Task: estimate the DFT-PBEsol result for La4Cs4SeS3Te4 [R3m].
Answer: formation enthalpy -1.7 eV atom⁻¹

Task: estimate the MACE-MPA-0 (machine-learned potential) result for Cu7Zn2 [P-62m].
Answer: formation enthalpy 0.0 eV atom⁻¹

Q: What does HISS give for La2CoSi [R3m]?
A: The theoretical electronic band gap is 0.0 eV.

Task: estimate the MS1 result for the (110) Sn5SSe4 surface [I4/mmm] (11.8-Å-thick slab).
Answer: CBM depth below vacuum 3.4 eV